compound & system & method & remark & infrared intensity per cell, sum of the two in-plane polarizations [km/mol] \\
\hline
α-cristobalite SiO2(101) with 4.9 single silanols per nm² & band of the C-H stretch of CH bonded to two O (one mode per cell) at the reacting site after the step O-HfCl3* + HCOOH → O-HfCl2(O2CH)* + HCl (earlier: HfCl4 binds at O-H and loses Cl as HCl), 1.6 nm² cell & DFT (PBEsol) & not checked against measurements; another conformer than in r2SCAN+rVV10; the product may have lower forms; rough, from few k-points & 29 \\